Simulation summary

We ran r2SCAN meta-GGA on YZn<sub>2</sub>Al in Amm2, #38 and found that its ΔE<sub>f</sub> is -0.4 eV per atom.
We ran PET-OMat-S (machine-learned potential) on Mo<sub>4</sub>Si<sub>2</sub>CN in P-3m1, #164 and found that its ΔE<sub>f</sub> is -0.2 eV per atom.
When Cd<sub>4</sub>HgS<sub>5</sub> in I-4m2, #119 is calculated with HSE06 hybrid DFT, the ΔE<sub>f</sub> is -0.7 eV per atom.
When SrCaYAgSe<sub>4</sub> in P2/m, #10 is calculated with HSE06 hybrid DFT, the ΔE<sub>f</sub> is -1.8 eV per atom.
When In<sub>2</sub>SeS in Cm, #8 is calculated with RPA@r²SCAN, the ΔE<sub>f</sub> is -0.7 eV per atom.
When AlNbMo<sub>4</sub> in P-3m1, #164 is calculated with HSE06 hybrid DFT, the ΔE<sub>f</sub> is -0.1 eV per atom.
We ran r²SCAN+D3(BJ) on K<sub>4</sub>SeS<sub>3</sub> in P3m1, #156 and found that its ΔE<sub>f</sub> is -1.2 eV per atom.
We ran DFT-LDA on Sr<sub>2</sub>CdBiSb in Cmc2<sub>1</sub>, #36 and found that its ΔE<sub>f</sub> is -0.8 eV per atom.
When Pt<sub>2</sub>CuAl in P4/mmm, #123 is calculated with r²SCAN+SOC, the ΔE<sub>f</sub> is -0.7 eV per atom.
We ran rVV10 on Ag<sub>2</sub>In<sub>2</sub>SnSb in P-4m2, #115 and found that its ΔE<sub>f</sub> is 0.0 eV per atom.
We ran r2SCAN meta-GGA on MgAgBi in P6<sub>3</sub>mc, #186 and found that its ΔE<sub>f</sub> is -0.1 eV per atom.
As measured, AuIn (phase not stated) has a formation enthalpy of -10.8 kcal/mol (298.15 K). We ran HSE06 hybrid DFT on AuIn in I41/amd (remark: doubtful: it includes the strain energy of another functional's geometry) and found that its ΔE<sub>f</sub> is -0.1 eV per atom.
When NaLi<sub>2</sub>O<sub>9</sub> in Imm2, #44 is calculated with r2SCAN meta-GGA, the ΔE<sub>f</sub> is -0.6 eV per atom.
When Sr2SBr2 in R-3m is calculated with optB86b-vdW, the ΔE<sub>f</sub> is -2.4 eV per atom.
We ran DFT-LDA on NbOClBr2 in C2 (remark: doubtful: it includes the strain energy of another functional's geometry) and found that its ΔE<sub>f</sub> is -1.8 eV per atom.
We ran SevenNet-l3i5 (machine-learned potential) on TiNbRh2Pt2Zn2 in C222 and found that its ΔE<sub>f</sub> is -0.7 eV per atom.
We ran HSE06 hybrid DFT on In<sub>2</sub>Si<sub>2</sub>O<sub>7</sub> in P2<sub>1</sub>/c, #14 and found that its ΔE<sub>f</sub> is -2.4 eV per atom.
We ran r2SCAN meta-GGA on CdHgZn<sub>3</sub>Te<sub>5</sub> in Imm2, #44 and found that its ΔE<sub>f</sub> is -0.5 eV per atom.
When HgZnS<sub>2</sub> in Cm, #8 is calculated with DFT (PBEsol), the ΔE<sub>f</sub> is -0.5 eV per atom.
We ran HSE06 hybrid DFT on KInH<sub>2</sub>F<sub>4</sub> in I422, #97 and found that its ΔE<sub>f</sub> is -2.0 eV per atom.
When Fe<sub>3</sub>CoS<sub>4</sub> in I-42m, #121 is calculated with rVV10, the ΔE<sub>f</sub> is -0.6 eV per atom.
We ran PBEsol+D3(BJ) on BaS3 in Aea2 and found that its ΔE<sub>f</sub> is -1.4 eV per atom.
When BeZnO<sub>2</sub> in I-42d, #122 is calculated with PBEsol+D3(BJ) (remark: doubtful: it includes the strain energy of another functional's geometry), the ΔE<sub>f</sub> is -2.1 eV per atom.
When NaPdO<sub>6</sub>Br in P312, #149 is calculated with r²SCAN+D3(BJ)-ATM, the ΔE<sub>f</sub> is -0.3 eV per atom.